{"compound": "trigonal Cs2NaIrH6", "space_group": "P-3m1, #164", "method": "r2SCAN meta-GGA", "Pugh's ductility index (B/G)": 1.67, "longitudinal elastic wave velocity (vl) [km/s]": 2.31, "shear wave velocity [km/s]": 1.33, "average sound speed v_avg [km/s]": 1.48, "T_Debye [K]": 163, "minimum lattice thermal conductivity [W/mK]": 0.38}
{"compound": "orthorhombic Y2MgS4", "space_group": "Cmc21, #36", "method": "r2SCAN meta-GGA", "Pugh's ductility index (B/G)": 2.00, "longitudinal elastic wave velocity (vl) [km/s]": 5.89, "shear wave velocity [km/s]": 3.23, "average sound speed v_avg [km/s]": 3.60, "T_Debye [K]": 384, "minimum lattice thermal conductivity [W/mK]": 0.88}
{"compound": "TiFeRuSi", "space_group": "F-43m", "method": "r2SCAN meta-GGA", "Pugh's ductility index (B/G)": 1.71, "longitudinal elastic wave velocity (vl) [km/s]": 7.60, "shear wave velocity [km/s]": 4.35, "average sound speed v_avg [km/s]": 4.83, "T_Debye [K]": 623, "minimum lattice thermal conductivity [W/mK]": 1.7}
{"compound": "orthorhombic CrTh2N3", "space_group": "Immm, #71", "method": "r2SCAN meta-GGA", "remark": "metallic, and in good metals electrons carry most of the heat", "Pugh's ductility index (B/G)": 1.72, "longitudinal elastic wave velocity (vl) [km/s]": 5.78, "shear wave velocity [km/s]": 3.31, "average sound speed v_avg [km/s]": 3.67, "T_Debye [K]": 447, "minimum lattice thermal conductivity [W/mK]": 1.2}
{"compound": "La8CoPt2", "space_group": "C2/m", "method": "r2SCAN meta-GGA", "remark": "metallic, and in good metals electrons carry most of the heat", "Pugh's ductility index (B/G)": 1.97, "longitudinal elastic wave velocity (vl) [km/s]": 2.58, "shear wave velocity [km/s]": 1.42, "average sound speed v_avg [km/s]": 1.58, "T_Debye [K]": 148, "minimum lattice thermal conductivity [W/mK]": 0.30}
{"compound": "monoclinic C12H10Co2O11S2", "space_group": "C2/c, #15", "method": "r2SCAN+rVV10", "Pugh's ductility index (B/G)": 2.84, "longitudinal elastic wave velocity (vl) [km/s]": 5.19, "shear wave velocity [km/s]": 2.54, "average sound speed v_avg [km/s]": 2.85, "T_Debye [K]": 392, "minimum lattice thermal conductivity [W/mK]": 1.2}
{"compound": "orthorhombic Sr3Mg4Si4", "space_group": "Immm, #71", "method": "r2SCAN meta-GGA", "remark": "metallic, and in good metals electrons carry most of the heat", "Pugh's ductility index (B/G)": 1.19, "longitudinal elastic wave velocity (vl) [km/s]": 6.01, "shear wave velocity [km/s]": 3.78, "average sound speed v_avg [km/s]": 4.17, "T_Debye [K]": 431, "minimum lattice thermal conductivity [W/mK]": 0.91}
{"compound": "SrRh2Ga2", "space_group": "Fddd", "method": "r2SCAN meta-GGA", "remark": "metallic, and in good metals electrons carry most of the heat", "Pugh's ductility index (B/G)": 2.59, "longitudinal elastic wave velocity (vl) [km/s]": 4.31, "shear wave velocity [km/s]": 2.18, "average sound speed v_avg [km/s]": 2.44, "T_Debye [K]": 266, "minimum lattice thermal conductivity [W/mK]": 0.65}
{"compound": "cubic Y4ON3", "space_group": "Pm-3m, #221", "method": "r2SCAN meta-GGA", "remark": "metallic, and in good metals electrons carry most of the heat", "Pugh's ductility index (B/G)": 1.36, "longitudinal elastic wave velocity (vl) [km/s]": 7.52, "shear wave velocity [km/s]": 4.58, "average sound speed v_avg [km/s]": 5.06, "T_Debye [K]": 619, "minimum lattice thermal conductivity [W/mK]": 1.6}
{"compound": "orthorhombic Sr4MgSi2N6", "space_group": "Fddd, #70", "method": "r2SCAN meta-GGA", "Pugh's ductility index (B/G)": 1.99, "longitudinal elastic wave velocity (vl) [km/s]": 6.06, "shear wave velocity [km/s]": 3.32, "average sound speed v_avg [km/s]": 3.70, "T_Debye [K]": 443, "minimum lattice thermal conductivity [W/mK]": 1.1}
{"compound": "monoclinic La2NiGaO6", "space_group": "C2/m, #12", "method": "r2SCAN+U", "Pugh's ductility index (B/G)": 2.62, "longitudinal elastic wave velocity (vl) [km/s]": 5.91, "shear wave velocity [km/s]": 2.97, "average sound speed v_avg [km/s]": 3.33, "T_Debye [K]": 438, "minimum lattice thermal conductivity [W/mK]": 1.3}
{"compound": "orthorhombic Ti6Ru5Rh", "space_group": "Immm, #71", "method": "r2SCAN meta-GGA", "remark": "metallic, and in good metals electrons carry most of the heat", "Pugh's ductility index (B/G)": 2.04, "longitudinal elastic wave velocity (vl) [km/s]": 6.61, "shear wave velocity [km/s]": 3.60, "average sound speed v_avg [km/s]": 4.01, "T_Debye [K]": 491, "minimum lattice thermal conductivity [W/mK]": 1.3}